Calculated properties

Zn4BeS5 in I-4m2 | r2SCAN meta-GGA | mass density: 3.87 g/cm^3 | energy relative to the most stable decomposition products: 22 meV per atom | E_coh: 3.45 eV per atom
IrMnO4 in I41md | r2SCAN meta-GGA | mass density: 8.66 g/cm^3 | energy relative to the most stable decomposition products: 18 meV per atom | E_coh: 5.08 eV per atom
Mg2FeO4 in Cmmm | r²SCAN+U | mass density: 3.92 g/cm^3 | energy relative to the most stable decomposition products: 65 meV per atom
VInF4 in C2/c | r²SCAN+U | mass density: 4.53 g/cm^3 | energy relative to the most stable decomposition products: -3 meV per atom
Mg7Ca6H26 in C2/m | r2SCAN meta-GGA | mass density: 1.72 g/cm^3 | energy relative to the most stable decomposition products: 26 meV per atom | E_coh: 2.61 eV per atom
Ca2Sr2As2O in I4/mmm | r²SCAN+rVV10 | mass density: 4.12 g/cm^3 | energy relative to the most stable decomposition products: -82 meV per atom | E_coh: 4.48 eV per atom
SnAgF6 in P-1 | r2SCAN meta-GGA | mass density: 4.87 g/cm^3 | energy relative to the most stable decomposition products: -33 meV per atom | E_coh: 3.56 eV per atom
Fe3CoB4 in Pm | r2SCAN meta-GGA | mass density: 7.03 g/cm^3 | energy relative to the most stable decomposition products: 30 meV per atom | E_coh: 5.68 eV per atom | DOS at the Fermi level: 0.41 per eV per atom
Ni2P2O7 in C2/m | r²SCAN+U+rVV10 | mass density: 4.22 g/cm^3 | energy relative to the most stable decomposition products: 11 meV per atom [measured: density = 4.1698 g/cm³ (β, single crystal, 853 K, X-ray density, high-temperature Weissenberg X-ray)]
Sr2Bi2Te5 in P-3m1 | r²SCAN+rVV10 | mass density: 6.32 g/cm^3 | energy relative to the most stable decomposition products: 36 meV per atom | E_coh: 3.41 eV per atom
Ga2Ag2Te3S in C2 | r2SCAN meta-GGA | mass density: 5.68 g/cm^3 | energy relative to the most stable decomposition products: 21 meV per atom | E_coh: 3.03 eV per atom
CaMgGeO4 in Pnma | r2SCAN meta-GGA | mass density: 3.73 g/cm^3 | energy relative to the most stable decomposition products: 0 meV per atom | E_coh: 5.40 eV per atom
popovite (Cu5O10As2) | r²SCAN+U | mass density: 5.13 g/cm^3 | energy relative to the most stable decomposition products: 14 meV per atom
HfSr4O6 in R-3c | r2SCAN meta-GGA | mass density: 6.02 g/cm^3 | energy relative to the most stable decomposition products: 66 meV per atom | E_coh: 6.00 eV per atom
AlInLi2Se4 in I-4 | r2SCAN meta-GGA | mass density: 3.96 g/cm^3 | energy relative to the most stable decomposition products: -1 meV per atom | E_coh: 3.57 eV per atom
VGa2O4 in Imma | r²SCAN+U+rVV10 | mass density: 5.82 g/cm^3 | energy relative to the most stable decomposition products: 43 meV per atom | DOS at the Fermi level: 0.05 per eV per atom
CoBa2Ge2O7 in P-421m | r²SCAN+U | mass density: 5.00 g/cm^3 | energy relative to the most stable decomposition products: -21 meV per atom
VY3O6 in R-3 | r2SCAN meta-GGA | mass density: 5.06 g/cm^3 | energy relative to the most stable decomposition products: 27 meV per atom | E_coh: 6.97 eV per atom
MnCoB3 in Cmcm | r2SCAN meta-GGA | mass density: 6.31 g/cm^3 | energy relative to the most stable decomposition products: 28 meV per atom | E_coh: 5.60 eV per atom | DOS at the Fermi level: 0.30 per eV per atom
ZnNiSr2 in R3m | r²SCAN+rVV10 | mass density: 4.04 g/cm^3 | energy relative to the most stable decomposition products: 7 meV per atom | E_coh: 2.75 eV per atom | DOS at the Fermi level: 0.62 per eV per atom
Dy2AlS in Cmcm | r2SCAN meta-GGA | mass density: 7.00 g/cm^3 | energy relative to the most stable decomposition products: 8 meV per atom | DOS at the Fermi level: 0.43 per eV per atom
Hf2CoCuSn2 in P3m1 | r2SCAN meta-GGA | mass density: 10.88 g/cm^3 | E_coh: 5.01 eV per atom | DOS at the Fermi level: 0.11 per eV per atom
Sn3Ti2O10 in Cmm2 | r2SCAN meta-GGA | mass density: 5.93 g/cm^3 | energy relative to the most stable decomposition products: 32 meV per atom | E_coh: 5.59 eV per atom
ScGeTe4 in Cmc21 | r²SCAN0 | mass density: 5.61 g/cm^3 | energy relative to the most stable decomposition products: 113 meV per atom